Calculated properties

According to DFT (r2SCAN), PdPt₂Ni₈Mn in #38 has an E_form of -0.1 eV atom⁻¹.
At the DFT-PBEsol level, Ga₆In₂Y in #191 shows an E_form of -0.2 eV atom⁻¹.
According to SevenNet-l3i5 (machine-learned potential), Sc5P4Se in Immm has an E_form of -1.6 eV atom⁻¹.
At the DFT-PBEsol level, NbAs₂ in #205 shows an E_form of 0.2 eV atom⁻¹.
At the DFT (LDA) level, LiO in Fm-3m shows an E_form of -1.1 eV atom⁻¹. Experiment gives Li2O2 (P63/mmc) a formation enthalpy of -633 kJ/mol (298 K).
At the DFT (r2SCAN) level, PbV₄SiN₂ in #10 shows an E_form of -0.6 eV atom⁻¹.
At the MACE-MPA-0 (machine-learned potential) level, LaCuSbS in R-3m shows an E_form of -1.0 eV atom⁻¹.
At the DFT (LDA) level, Ruddlesden–Popper Ti₂Sr₃O₇ in #139 (remark: doubtful: it includes the strain energy of another functional's geometry) shows an E_form of -3.5 eV atom⁻¹.
At the r²SCAN+rVV10 level, ReW₅Ta in #42 (remark: doubtful: it includes the strain energy of another functional's geometry) shows an E_form of 0.0 eV atom⁻¹.
At the hybrid DFT (HSE06) level, Be₃CdSe₂Te₂ in #160 shows an E_form of -0.6 eV atom⁻¹.
According to DFT (r2SCAN), KTlZn2P2 in P-3m1 has an E_form of -0.4 eV atom⁻¹.
According to MS2, RuNbK₂O₆ in #225 (remark: doubtful: it includes the strain energy of another functional's geometry) has an E_form of -1.9 eV atom⁻¹.
According to MACE-MPA-0 (machine-learned potential), Al₃InN₃As in #156 has an E_form of -0.7 eV atom⁻¹.
At the r²SCAN+rVV10 level, Zr₂Hf₂SSe₇ in #156 (remark: doubtful: it includes the strain energy of another functional's geometry) shows an E_form of -1.6 eV atom⁻¹.
At the PET-OMat-S (machine-learned potential) level, In₂AuNi₂Sn in #65 shows an E_form of -0.2 eV atom⁻¹.
At the vdW-DF-cx level, Ir₃MoHf₄ in #139 shows an E_form of -0.8 eV atom⁻¹.
According to hybrid DFT (HSE06), Sn₃Ru₂La₃ in #12 has an E_form of -0.7 eV atom⁻¹.
According to DFT-PBEsol, NiCo₃W₂Si₆ in #160 has an E_form of -0.3 eV atom⁻¹.
At the DFT (LDA) level, Mo2GeSe6 in C2/m (remark: doubtful: it includes the strain energy of another functional's geometry) shows an E_form of -0.4 eV atom⁻¹.
According to PET-OMat-S (machine-learned potential), Nb5Ni in P4/mmm has an E_form of 0.0 eV atom⁻¹.
According to DFT (r2SCAN), Sr₃As₂ in #164 (remark: doubtful: it relaxed to a cell whose proportions differ from the given one's by over 8%) has an E_form of -1.3 eV atom⁻¹. When Sr3As2 (phase not stated) is measured, the formation enthalpy is -147.3 kcal/mol (298 K).
According to DFT (r2SCAN), Bi₃KCs in #69 has an E_form of -0.4 eV atom⁻¹.
At the r²SCAN-L level, Cr₅Ta₄Ti in #123 shows an E_form of 0.0 eV atom⁻¹.
According to r²SCAN+rVV10, Ga₂B₄N₅As in #156 has an E_form of 0.0 eV atom⁻¹.
At the PET-OMat-S (machine-learned potential) level, Ni₅Ir₄ in #139 shows an E_form of 0.2 eV atom⁻¹.
According to PET-OMat-S (machine-learned potential), Sn₂ZrSe₃S₃ in #146 (remark: doubtful: it includes the strain energy of another functional's geometry) has an E_form of -0.7 eV atom⁻¹.
According to RPA@r²SCAN, ZrGe₂ in #180 has an E_form of -0.5 eV atom⁻¹.
According to DFT (r2SCAN), ZnNiCo₂Mg₄ in #166 has an E_form of 0.1 eV atom⁻¹.
According to DFT-PBEsol, GaIrFe₆ in #166 has an E_form of -0.1 eV atom⁻¹.
According to rev-vdW-DF2, MnGeO₂ in #36 has an E_form of -1.3 eV atom⁻¹.
According to r²SCAN+D3(BJ), C6H6IP in P21/m has an E_form of 0.0 eV atom⁻¹.
At the SevenNet-0 (machine-learned potential) level, MgZr2Pt4Zn in R-3m (R-3m order with 50% unlike pairs) shows an E_form of -0.8 eV atom⁻¹.